At the r²SCAN level, a Mn_Al center (site 2 of 3) in Al1 Ga1 N2 (P3m1) (1/12 substitution) shows an energy of substitution of 3.36 eV. At the PBE level, a Sn_As center in famatinite-type Cu3AsSe4 (1/4 substitution) shows an energy of substitution of -1.04 eV.